Simulation summary

| formula | symmetry | system | method | remark | defect formation enthalpy ΔHf [eV] |
|---|---|---|---|---|---|
| Na3Mg2BiO6 | C2/m | neutral Li in an interstitial position, 36-atom cell, from the pure elements | DFT (PBEsol) | - | -0.1 |
| W3MoS3Te5 | P1 | neutral Te vacancy (site 3 of 5), 24-atom cell, from the pure elements | rev-vdW-DF2 | doubtful: it includes the strain energy of another functional's geometry | 2.1 |
| HfRhNi2 | P4/mmm | neutral Hf vacancy, 32-atom cell, from the pure elements | DFT (PBEsol) | - | 5.5 |
| ZrTiCu2Si4 | P4mm | neutral Cu-on-Zr antisite, 32-atom cell, from the pure elements | MS0 | doubtful: it includes the strain energy of another functional's geometry | 3.8 |
| Cd2Hg3STe4 | Cm | neutral Hg vacancy (site 1 of 3), 30-atom cell, from the pure elements | r2SCAN meta-GGA | - | 1.5 |
| Mo12Ir2PtAl | Pmm2 | neutral Mo vacancy (next to 2 Ir, 10 Mo and 2 Pt), 32-atom cell, from the pure elements | HSE06 hybrid DFT | doubtful: it includes the strain energy of another functional's geometry | 2.4 |
| InGa7Sb8 | Pmm2 | neutral Sb vacancy (site 2 of 6), 32-atom cell, from the pure elements | optB88-vdW | doubtful: it includes the strain energy of another functional's geometry | 1.6 |
| Hf2Zr2S5Te3 | P1 | neutral Te-on-S antisite (site 4 of 5), 24-atom cell, from the pure elements | vdW-DF3-opt2 | doubtful: it includes the strain energy of another functional's geometry | 1.3 |
| CdHgSTe | P3m1 | neutral Hg vacancy (site 1 of 3), 36-atom cell, from the pure elements | OFR2 | doubtful: it includes the strain energy of another functional's geometry | 1.7 |
| demicheleite-(I) (BiSI) | Pnma | neutral interstitial S, 24-atom cell, from the pure elements | MACE-MPA-0+D3(BJ) (machine-learned potential) | - | 1.0 |
| SnGe7 | C2/m | neutral Ge vacancy (site 2 of 5), 32-atom cell, Ge-rich | r2SCAN meta-GGA | - | 2.1 |
| VIr2Co | P4/mmm | neutral Ir vacancy, 32-atom cell, from the pure elements | HSE06 hybrid DFT | doubtful: it includes the strain energy of another functional's geometry | 3.5 |
| NaLuPd6O8 | Pm-3 | neutral interstitial O, 32-atom cell, from the pure elements | DFT (PBEsol) | - | 2.4 |
| In2NAs | P1 | neutral In vacancy (site 6 of 6), 24-atom cell, from the pure elements | PET-OMat-S+D3(BJ) (machine-learned potential) | - | 4.1 |
| TaW2MoAs6 | Cm | neutral W vacancy (8-fold site), 30-atom cell, from the pure elements | DFT (PBEsol) | - | 2.2 |
| TaNb5Ir2 | P-4m2 | neutral Nb-on-Ir antisite, 32-atom cell, from the pure elements | HSE06 hybrid DFT | doubtful: it includes the strain energy of another functional's geometry | 2.3 |
| BaCa3Se4 | P4/mmm | neutral Ca vacancy (site 2 of 2), 32-atom cell, from the pure elements | r2SCAN meta-GGA | - | 6.9 |
| NaAlP2Se6 | - | neutral Al vacancy in a sheet, 40-atom cell, from the pure elements | r2SCAN meta-GGA | - | 5.3 |
| YPd5Ga | P4/mmm | neutral interstitial Ga, 28-atom cell, from the pure elements | PET-OMAD-S (machine-learned potential) | - | -1.9 |
| PtNi5GeSi5 | Pm | neutral Ni vacancy (site 3 of 5), 24-atom cell, from the pure elements | DFT (PBEsol) | - | 1.7 |
| BaCu2GeS4 | P3121 | neutral Cu vacancy, 24-atom cell, from the pure elements | DFT-LDA | doubtful: it includes the strain energy of another functional's geometry | 0.9 |
| La6IrO12 | R-3 | neutral O vacancy (next to 1 Ir), 38-atom cell, from the pure elements | r²SCAN+D3(BJ) | - | 3.2 |
| Rb2Zn2OS2 | C2/m | neutral S vacancy, 28-atom cell, from the pure elements | MACE-MPA-0 (machine-learned potential) | - | 3.4 |
| HfTiRh6 | P4/mmm | neutral Ti-on-Hf antisite, 32-atom cell, from the pure elements | vdW-DF-cx | doubtful: it includes the strain energy of another functional's geometry | 0.4 |
| Hf3RhCo2 | P4/mmm | neutral Co vacancy, 24-atom cell, from the pure elements | r2SCAN meta-GGA | - | 1.9 |
| Al2S3 | I41md | neutral S vacancy (2-fold site), 40-atom cell, S-rich | DFT-LDA | doubtful: it includes the strain energy of another functional's geometry | 3.3 |
| RuRh3Al4 | Pmmm | neutral Ru-on-Rh antisite (site 1 of 2), 32-atom cell, from the pure elements | rev-vdW-DF2 | doubtful: it includes the strain energy of another functional's geometry | 0.5 |
| Y3Sc2Al3O12 | Ia-3d | neutral Sc-on-Al antisite, 80-atom cell, from the pure elements | r²SCAN+D3(BJ) | - | -0.3 |
| MgTiIrRh | F-43m | neutral Rh-on-Mg antisite, 32-atom cell, from the pure elements | SCAN+rVV10 | doubtful: it includes the strain energy of another functional's geometry | 2.6 |
| Rh3Ni3Cu2Al8 | P4/mmm | neutral Ni-on-Cu antisite, 32-atom cell, from the pure elements | vdW-DF2 | doubtful: it includes the strain energy of another functional's geometry | -1.1 |
| Li2CuAs | P-3m1 | neutral Li vacancy (site 2 of 2), 32-atom cell, from the pure elements | PET-MAD-S 1.6 (machine-learned potential) | - | 1.1 |
| Ba2PbB6O12 | R-3 | neutral B vacancy, 42-atom cell, from the pure elements | HSE06 hybrid DFT | - | 9.5 |